Within r2SCAN, the (201) surface of Zn23PdO24 [C2/m] is found to have a specific surface energy of 0.89 J/m2.
Within r2SCAN, the (001) surface of Sr2HfO4 [Pbam] is found to have a specific surface energy of 1.10 J/m2.
The (10-2) surface of Yb2Hf3O8 [P-1] was studied in r2SCAN, where its specific surface energy equals 1.02 J/m2.
Within r2SCAN, the (211) surface of Ba2ScWO5N [I4mm] is found to have a specific surface energy of 1.19 J/m2.